Calculated properties

We ran optB86b-vdW on a bilayer of GaSe-type GaInS2 (S-Ga-In-S from the bottom) on SnS2 in AbC AbbA stacking (bottom-up stacking notation, uppercase anions, strained into a commensurate 1×1 cell) (remark: not checked against measurements) and found that its vertical distance between the nearest atomic planes of adjacent layers is 2.975 angstrom, its Δφ (electrostatic potential in vacuum, above minus below) is -315.1 mV, its rigid-layer shear mode frequency is 18.6 cm-1 and its interlayer breathing frequency ωLB in the rigid-layer model is 29.6 cm-1.
We ran r²SCAN on a Ga atom (bonded to 4 O; 2.79 Å from the defect) at interstitial H (charge -1; as a hydroxyl; nearest metals Ga at 2.4 Å, Ga at 2.8 Å, Zn at 2.8 Å, In at 2.9 Å and In at 3.1 Å) in amorphous phase of In-Ga-Zn-O with 2:3:1 cation stoichiometry (remark: not checked against measurements; a learned potential made the glass; it may ionize in a larger cell; metals trap two of the electrons, and in HSE06 such forms are almost never as stable as charge +1; includes a lasting rearrangement of the glass; without the cell's charged background, about 0.2 eV higher per unit of positive charge; with the core hole its sign may differ) and found that its initial-state ΔBE(Ga 1s) vs. the Ga mean in the defect-free film is -0.42 eV and its initial-state Ga 1s core-level binding energy shift relative to the same atom in the defect-free structure is 0.24 eV.
When an In vacancy neighboring a Te atom occupying an As lattice site in CuAu-I ordered InGaAs2 (space group #115) (In and Ga in alternate (001) planes (the real alloy is mostly random), charge -2, atom: In with 3 As at 2.62 to 2.63 Å and 1 Te at 2.81 Å, 2.8 Å from the defect) is calculated with PBEsol ΔSCF on r2SCAN geometries (remark: such values missed their lab check, which had only other elements; one k-point can split like atoms by about 0.3 eV), the ΔBE(In 3d) vs. defect-free bulk is -0.26 eV.
When a V_O–F complex near the o-HfO2(100)/a-SiO2 interface (depth into orthorhombic HfO2 from interface 1: 0.7 Å) is calculated with HSE06 (remark: one site in one model), the M_tot (spin) for charge state +1 is 0.00 μB, the closest-neighbor bond length of the F atom, to Hf, charge state +1 is 2.055 angstrom and the IAO charge on the fluorine atom (q = +1) is -0.48 e.
When a Zn atom (bonded to 4 O; 3.56 Å from the defect) at an O vacancy (charge +2; the missing O was bonded to 4 Zn; nearest metals Zn at 2.2 Å, Zn at 2.2 Å, Zn at 2.3 Å, Zn at 2.6 Å and In at 2.9 Å) in amorphous InZnO_x (In/Zn = 1/5) is calculated with r²SCAN (remark: not checked against measurements; a learned potential made the glass; without the cell's charged background, about 0.2 eV higher per unit of positive charge; with the core hole its sign may differ), the initial-state ΔBE(Zn 1s) vs. the Zn mean in the defect-free film is 0.12 eV and the initial-state Zn 1s core-level binding energy shift relative to the same atom in the defect-free structure is -0.02 eV.
When gaseous AlCl2(StBu) (name: (tert-butanethiolato)dichloroaluminium) is calculated with G0W0@ωB97X-D3(BJ)//ωB97X-D3(BJ) (remark: not checked against measurements), the BE of occupied level 2 (levels counted from the highest, degeneracies grouped) is 10.7 eV, the BE of occupied level 3 (levels counted from the highest, degeneracies grouped) is 11.7 eV, the BE of occupied level 4 (levels counted from the highest, degeneracies grouped) is 12.1 eV, the BE of occupied level 5 (levels counted from the highest, degeneracies grouped) is 12.6 eV, the BE of occupied level 6 (levels counted from the highest, degeneracies grouped) is 12.6 eV and the BE of occupied level 7 (levels counted from the highest, degeneracies grouped) is 12.6 eV.
When the aqueous reaction H2O2 + Si(OH)3(Si(GeH3)2(SiH3)) → H2O + Si(OH)3(OSi(GeH3)2(SiH3)) (solutes in molecular (undissociated) form, 1 M in pure water, implicit solvation only) is calculated with PBE0-D3(BJ)/SMD//B3LYP-D4 (remark: checked against only a few measurements), the free energy of reaction ΔGr (T = 25 °C) is -487.4 kJ mol⁻¹.
When the reaction F(g) → F(surface) on F/Au(100) with 11.9 F atoms nm⁻² adsorbed on the originally clean surface (1.34 nm² surface cell) is calculated with r2SCAN+rVV10 (remark: this method missed its lab check; a rebuilt layer, which a real surface needn't reach), the average reaction energy from zero to this coverage is -2.78 eV.
When a Cl atom (bonded to Al; one of 2 alike) of intact adsorbed AlMeCl2 on Si(100)-(2×1) slab with one OH at the same end of every dimer in a row and one H at the opposite end (at a coverage of 0.85/nm²) is calculated with HSE06 ΔSCF on r2SCAN+rVV10 geometries (remark: not checked against measurements; the surface is metastable, as it has a lower form), the core-level Cl 2p3/2 binding-energy shift (relative to Cl bonded to Al in gaseous AlMeCl2) is -2.62 eV.
We ran HSE06 on a W atom occupying a Hf lattice site neighboring a C atom occupying an O lattice site in monoclinic HfO2 (charge-state-specific ground-state geometry) (remark: the supercell may bias an open shell's anisotropy; not checked against measurements) and found that its sensitivity of the defect formation energy to biaxial tensile strain in the (001) plane, charge state -1, electron chemical potential at the VBM is 14 meV/% and its slope of defect formation energy vs. tensile strain, uniaxial stress along [100], charge -1, Fermi level at the valence band edge is -41 meV/%.
When interstitial Ni in paraguanajuatite (Bi2Se3) (each chemical potential set to the energy per atom of the pure element) is calculated with HSE06 (remark: a lower state may be missing; a hybrid suits this metal reservoir poorly; not checked against measurements), the formation energy for EF in the middle of the band gap is -0.31 eV, the defect charge state q (EF at midgap) is 2 e, the E_form at the VBM (q = +2) is -1.15 eV and the E_form at the VBM (q = +1) is -0.52 eV.
When the reaction OH(surface) + 1/2 Br2(g) → Br(surface) + 1/2 O2(g) + 1/2 H2(g) on β-Si3N4(0001) with 6.0 OH and 6.0 NH per nm², after replacing 6.0 OH per nm² by Br (1.50 nm² cell) is calculated with RPBE//r2SCAN+rVV10 (remark: not checked against measurements; the starting surface has a lower form), the average reaction energy from zero to this coverage is 2.25 eV.